Simulation summary

Q: What does r2SCAN+rVV10 with HSE06 band edges give for the point defect H(i) in 3R-gallium monoselenide (in the growth environment that most promotes this defect)?
A: The formation energy with Fermi level at valence band top (charge +1) is 1.13 eV, the formation energy with Fermi level at valence band top (charge 0) is 2.41 eV and the formation energy with Fermi level at valence band top (charge -1) is 2.55 eV.